Calculated properties

formula	system	method	remark	result
amorphous Si2N2O surface terminated with 1.7 NH2, 3.4 OH and 3.4 NH groups per nm²	reaction O-H* + RuO4 → O-RuO3(OH)*, lateral cell area: 1.18 nm²	r²SCAN+rVV10	one patch of a glass that a learned potential made; the slab has a lower form	Bader charge of the reacting H atom at the transition state 0.64 e; Bader charge of the reacting Ru atom at the transition state 2.39 e
amorphous WO3 slab with a surface OH density of 4.1 per nm², modeling the native oxide on tungsten	reaction O-H* + MoO2Cl2 → O-MoO2Cl* + HCl, lateral cell area: 1.46 nm²	r²SCAN+rVV10	one patch of a glass that a learned potential made; other bonds change too	Bader charge of the reacting H atom at the transition state 0.65 e; Bader charge of the reacting Mo atom at the transition state 2.55 e
amorphous SiO2 with 4.1 OH per nm²	reaction O-H* + Hf(MeCp)2Me(OMe) → O-Hf(MeCp)2Me* + MeOH (Hf(MeCp)2Me(OMe) = methoxo(methyl)bis(methylcyclopentadienyl)hafnium) at a full inhibitor layer of acetic acid (bound by AcOH + OH* → C2H3O2* + H2O; 3.4 per nm²), less one molecule per cell,, 1.45 nm² cell	r²SCAN+rVV10	one patch of a glass that a learned potential made; the slab has a lower form	Bader charge of the reacting H atom at the transition state 0.65 e; Bader charge of the reacting Hf atom at the transition state 2.26 e
Cu2O(100) with 5.6×10¹⁴ cm⁻² bridging OH (copper native oxide model)	reaction O-H* + Hf(OiPr)4 → O-Hf(OiPr)3* + iPrOH (Hf(OiPr)4 = tetraisopropoxohafnium), lateral cell area: 1.43 nm²	r²SCAN+rVV10	crowded by its periodic images	Bader charge of the reacting H atom at the transition state 0.62 e; Bader charge of the reacting Hf atom at the transition state 2.67 e
hydroxylated wurtzite ZnO(0001), with 5.6 bridging OH per nm²	reaction O-H* + MoO2Cl2 → O-MoO2Cl* + HCl (first ligand exchange), 1.08 nm² cell	r²SCAN+rVV10	the polar slab has an unscreened field	Bader charge of the reacting H atom at the transition state 0.56 e; Bader charge of the reacting Mo atom at the transition state 2.58 e; Bader charge of the reacting Cl atom at the transition state -0.69 e
monoclinic ZrO2(001) ALD starting surface with 7.5 bridging hydroxyls (OH) per nm²	reaction O-H* + AlEt3 → O-AlEt2* + C2H6 (first ligand exchange), 1.07 nm² slab cell	r²SCAN+rVV10	-	Bader charge of the reacting H atom at the transition state 0.44 e; Bader charge of the reacting Al atom at the transition state 2.42 e; Bader charge of the reacting C atom at the transition state -0.54 e
hydroxylated monoclinic HfO2(-111), with 2.3 terminal OH and 2.3 bridging OH per nm²	reaction O-H* + AlMe2Cl → O-AlMeCl* + CH4 (first ligand exchange), 1.31 nm² cell	r²SCAN+rVV10	charges from the smooth valence density	Bader charge of the reacting H atom at the transition state 0.52 e; Bader charge of the reacting Al atom at the transition state 2.41 e; Bader charge of the reacting C atom at the transition state -0.58 e
β-Si3N4(0001) with 6.0 OH/nm² and 6.0 NH/nm²	reaction O-H* + HfCp2Cl2 → O-Hf(C5H5)2Cl* + HCl (HfCp2Cl2 = dichlorobis(cyclopentadienyl)hafnium), lateral cell area: 1.50 nm²	r²SCAN+rVV10	the saddle may be that of another motion; the slab has a lower form	Bader charge of the reacting H atom at the transition state 0.31 e; Bader charge of the reacting Hf atom at the transition state 2.32 e; Bader charge of the reacting Cl atom at the transition state -0.31 e
OH-terminated a-MoO3 (4.1 OH/nm²) as a model for molybdenum native oxide	reaction O-H* + hexyne → O-(hexyne·H)* (hexyne = 3-hexyne), lateral cell area: 1.46 nm²	r²SCAN+rVV10	one patch of a glass that a learned potential made	Bader charge of the reacting H atom at the transition state 0.20 e
amorphous Al2O3 with 7.2 OH per nm²	reaction O-H* + MoOF4 → O-MoOF3* + HF at a full inhibitor layer of aniline (bound by aniline + OH* → C6H6N* + H2O; 4.5 per nm²), less one molecule per cell,, 1.11 nm² cell	r²SCAN+rVV10	one patch of a glass that a learned potential made; the slab has a lower form	Bader charge of the reacting H atom at the transition state 0.68 e; Bader charge of the reacting Mo atom at the transition state 2.86 e; Bader charge of the reacting F atom at the transition state -0.72 e
hydroxylated anatase TiO2(001) with 4.7 terminal OH/nm²	reaction O-H* + Ti(OiPr)4 → O-Ti(OiPr)3* + iPrOH (first ligand exchange), 1.28 nm² slab cell	r²SCAN+rVV10	-	Bader charge of the reacting H atom at the transition state 0.65 e; Bader charge of the reacting Ti atom at the transition state 2.29 e
TiN(111) fully covered by NH groups sitting where the next N atoms would be	reaction N-H* + MoCl5 → N-MoCl4* + HCl, lateral cell area: 0.93 nm²	r²SCAN+rVV10	-	Bader charge of the reacting H atom at the transition state 0.34 e; Bader charge of the reacting Mo atom at the transition state 1.71 e; Bader charge of the reacting Cl atom at the transition state -0.31 e
amorphous Ta2O5 film surface with an areal OH density of 4.7/nm²	reaction O-H* + MoO2Cl2 → O-MoO2Cl* + HCl at a full inhibitor layer of butylphosphonic acid (bound by BuPO3H2 + OH* → PC4H10O3* + H2O; 4.7 per nm²), less one molecule per cell,, lateral cell area: 1.27 nm²	r²SCAN+rVV10	one patch of a glass that a learned potential made; the reference layer relaxed to a lower form; the slab has a lower form	Bader charge of the reacting H atom at the transition state 0.54 e; Bader charge of the reacting Mo atom at the transition state 2.58 e; Bader charge of the reacting Cl atom at the transition state -0.62 e
bare Mo(110)	reaction C5H5* → C5H4* + H* (ligand's decomposition on a metal; following CpH → C5H5* + H), 1.12 nm² cell	r²SCAN+rVV10	-	Bader charge of the reacting H atom at the transition state -0.12 e
native-oxide model for ruthenium consisting of a disordered RuO2 layer on Ru(0001) with 3.8 OH per square nanometre	reaction O-H* + TiCl4 → O-TiCl3* + HCl, lateral cell area: 1.57 nm²	r²SCAN+rVV10	one patch of a glass that a learned potential made; other bonds change too	Bader charge of the reacting H atom at the transition state 0.42 e; Bader charge of the reacting Ti atom at the transition state 2.08 e; Bader charge of the reacting Cl atom at the transition state -0.42 e
clean (0001) facet of Ru	reaction [C4H9N]H* + Hf(NMe2)4 → [C4H9N]Hf(NMe2)3* + HNMe2 (Hf(NMe2)4 = tetrakis(dimethylamido)hafnium) at a full inhibitor layer of butylamine (bound by BuNH2 → C4H10N* + ½ H2; 2.5 per nm²), lateral cell area: 1.57 nm²	r²SCAN+rVV10	an unconfirmed saddle	Bader charge of the reacting H atom at the transition state 0.48 e; Bader charge of the reacting Hf atom at the transition state 2.47 e
(000-1)-oriented 4H-SiC with its surface capped by H atoms	reaction Al(CH3)3(g) + H* → Al(CH3)2* + CH4(g) (exchange with a surface group; the two bonds swap partners) at a surface C atom, periodic cell with a 0.98 nm² cross section	r²SCAN+rVV10	charges from the smooth valence density	Bader charge of the reacting H atom at the transition state 0.15 e; Bader charge of the reacting Al atom at the transition state 2.29 e
clean C54-TiSi2(001)	reaction [C6H5N]H* + Hf(NMe2)4 → [C6H5N]Hf(NMe2)3* + HNMe2 (Hf(NMe2)4 = tetrakis(dimethylamido)hafnium) at a full inhibitor layer of aniline (bound by aniline → C6H6N* + H*; 4.5 per nm²), less one molecule per cell,, lateral cell area: 1.57 nm²	r²SCAN+rVV10	the slab has a lower form	Bader charge of the reacting H atom at the transition state 0.48 e; Bader charge of the reacting Hf atom at the transition state 2.39 e
clean (111) facet of Cu	reaction CF3COOH → O2CCF3* + H*, lateral cell area: 0.88 nm²	r²SCAN+rVV10	-	Bader charge of the reacting H atom at the transition state 0.08 e
AlN(10-10) surface with every top-layer Al capped by one NH2 and every top-layer N capped by one H	reaction N-H* + ZrCp(NMe2)3 → N-Zr(C5H5)(NMe2)2* + HNMe2 (first ligand exchange), 0.93 nm² slab cell	r²SCAN+rVV10	-	Bader charge of the reacting H atom at the transition state 0.46 e; Bader charge of the reacting Zr atom at the transition state 2.35 e
otherwise H-covered GaN(0001), strained by +3.0% in its plane	reaction CH3* + H* → CH4(g) (recombinative desorption) at two neighbouring top atoms (Ga-CH3 and Ga-H), H on three top atoms in four, 1.11 nm² cell	r²SCAN+rVV10	-	Bader charge of the reacting H atom at the transition state 0.08 e; Bader charge of the reacting C atom at the transition state -0.43 e
bare W(110)	reaction C2H5O* + H2O → EtOH + OH* at a full inhibitor layer of ethanol (bound by EtOH → C2H5O* + ½ H2; 6.7 per nm²), 1.48 nm² cell	r²SCAN+rVV10	-	Bader charge of the reacting H atom at the transition state 0.64 e
wurtzite CoO(0001) with 5.7 bridging OH per nm² (a model of native cobalt oxide)	reaction O-H* + Ru(EtCp)2 → O-Ru(EtCp)* + EtCpH (Ru(EtCp)2 = bis(ethylcyclopentadienyl)ruthenium) at a full inhibitor layer of aniline (bound by aniline + OH* → C6H6N* + H2O; 3.6 per nm²), less one molecule per cell,, lateral cell area: 1.40 nm²	r²SCAN+rVV10	the reference layer relaxed to a lower form	Bader charge of the reacting H atom at the transition state 0.37 e; Bader charge of the reacting Ru atom at the transition state 0.78 e; Bader charge of the reacting C atom at the transition state -0.23 e